r2SCAN+rVV10 gives HfCl4 adsorbed on a full inhibitor layer of butylphosphonic acid (bound by BuPO3H2 → PC4H10O3* + H*; 2.8 per nm²), less one molecule per cell, on wz-CoO(0001) with 5.7 bridging OH nm⁻², as a model of the native oxide on cobalt (supercell area of 1.40 nm²) a shortest distance from the molecule's Cl to the surface's Co of 2.27 Å, a shortest distance from the molecule's Hf to the surface's O of 1.99 Å, a height of the precursor's Hf above the undisturbed layer's top heavy atom of -3.1 Å and a net Bader charge of the adsorbed molecule of -0.13 e.